Calculated properties

LDA run on NaAg2BiBr6 in R3, No. 146, platinum at the sodium position (Pt_Na), 1 in 4 finished: calculated widest gap near the Fermi level = 0.289 eV, calculated gap between filled and empty levels = 0.000 eV